Computed values

PBEsol gives ordered Ge₀.₅Si₀.₅O₂(001) (space group P2₁/c) (9.4 Å thick layer) an ionization potential (IP) of 7.12 eV. PBE gives aragonite-type strontium carbonate(001) (12.7 Å thick layer) an ionization potential (IP) of 4.47 eV. HSE06 predicts that lead(II) telluride(110) (space group Fm3̄m) (18.1 Å thick layer) has an ionization potential (IP) of 4.91 eV. Experimentally, PbTe (Fm-3m) has an ionisation energy of 5 eV (sum of gap and electron affinity). revTPSS predicts that Ga₂AlAs₃(010) (space group Imm2) (6.1 Å thick layer) has an ionization potential (IP) of 5.29 eV. rev-vdW-DF2 predicts that a neutral vacant Se site (site 2 of 4) in a sheet of BiSb₃Se₄Te₂ (simulation box of 20 atoms) has an ionization potential (IP) of 5.10 eV. vdW-DF-cx predicts that PtSiS(001) (space group P2₁3) (11.7 Å thick layer) has an ionization potential (IP) of 5.64 eV. PW91 predicts that the (11-20) surface of alpha-GeTe (space group R3m) (10.4 Å film) has an ionization potential (IP) of 4.73 eV. r2SCAN predicts that CdZn₂S₂Se(112̄0) (space group P3m1) (7.9 Å thick layer) has an ionization potential (IP) of 6.13 eV. PBE gives CaC2-type strontium dicarbide(110) (5.8 Å thick layer) an ionization potential (IP) of 4.63 eV. PBE0@PBE gives a sheet of 4H-tin(IV) sulfide (1 monolayer) an ionization potential (IP) of 7.69 eV. In experiments on SnS2 (P-3m1), the ionisation energy is 6.44 eV (single crystal, 300 K, slight surface contamination, possible band bending, XPS). HSE06 gives Ba₂ScTaS₆(112̄0) (space group R3̄) (14.1 Å thick layer) an ionization potential (IP) of 6.44 eV. PBE gives the (100) surface of BaSrZr2O6 (space group I-42m) (8.8 Å film) an ionization potential (IP) of 5.73 eV. HSE06@PBE gives a sheet of 1T-HfSe2 (space group P-3m1) (5 layers) an ionization potential (IP) of 5.89 eV. PBEsol+D3 predicts that lithium metasilicate(110) (space group Cmc2₁) (9.3 Å thick layer) has an ionization potential (IP) of 5.66 eV. PBE predicts that rock-salt potassium fluoride(001) (5.4 Å thick layer) has an ionization potential (IP) of 5.91 eV. Experimentally, KF (Fm-3m) has an ionisation energy of 10.44 eV (photoelectric threshold). PBEsol predicts that the (110) surface of TiPdSi (space group F-43m) (8.2 Å film) has an ionization potential (IP) of 4.18 eV. PBE predicts that ordered Sn₀.₅Si₀.₅O₂(010) (space group Cmmm) (6.4 Å thick layer) has an ionization potential (IP) of 7.36 eV. WC gives LiSiNO(100) (space group Pca2₁) (13.0 Å thick layer) an ionization potential (IP) of 6.04 eV. vdW-DF predicts that a sheet of ordered Sc₂Se₀.₅Te₂.₅ (space group Cm) (2-layer stack) has an ionization potential (IP) of 5.34 eV. HSE06 predicts that a sheet of ordered Sn₀.₂₅Ge₀.₇₅S₀.₅Se₁.₅ (remark: doubtful) has an ionization potential (IP) of 6.16 eV. LDA predicts that a sheet of ordered W₀.₅Mo₀.₅SSe (space group Pm) (1 monolayer) (remark: doubtful) has an ionization potential (IP) of 5.53 eV. r2SCAN predicts that ordered In₀.₅Al₀.₅As₀.₅Sb₀.₅(112̄0) (space group P3m1) (10.8 Å thick layer) has an ionization potential (IP) of 5.21 eV. r2SCAN gives silicon dioxide(010) (space group Cc) (8.7 Å thick layer) an ionization potential (IP) of 6.71 eV. When SiO2 (amorphous) is measured, the ionisation energy is 9.4 eV. PBEsol predicts that orthorhombic zinc dichloride(100) (12.8 Å thick layer) has an ionization potential (IP) of 7.12 eV. PBE predicts that a sheet of WMoTe3S (remark: doubtful) has an ionization potential (IP) of 4.64 eV. HSE03 predicts that a sheet of SnZrS₄ has an ionization potential (IP) of 7.02 eV. PBE gives the (010) surface of Cd2HgS2Se (space group Cm) (8.3 Å film) an ionization potential (IP) of 5.80 eV. r2SCAN gives zinc-blende gallium(III) arsenide(110) (space group F4̄3m) (8.0 Å thick layer) an ionization potential (IP) of 5.24 eV. Measurements on it find an ionisation energy of 5.47 eV (single crystal, (110) face, cleaved surface, photoelectric yield spectra). r2SCAN+rVV10 gives titanium(II) sulfide(112̄0) (space group P6̄m2) (6.5 Å thick layer) an ionization potential (IP) of 3.86 eV. r2SCAN gives GST-225(010) (space group Cm) (12.0 Å thick layer) an ionization potential (IP) of 4.64 eV. PBE gives ordered HgSe₀.₄Te₀.₆(100) (space group C2) (10.3 Å thick layer) (remark: doubtful: the cells may differ in a second way, such as a distortion that only some of them made, so their differences needn't come from the stated change) an ionization potential (IP) of 5.46 eV. HSE06@PBE predicts that a sheet of ordered GaSe₀.₅S₀.₅ (space group P3̄m1) (4-layer stack) has an ionization potential (IP) of 6.02 eV.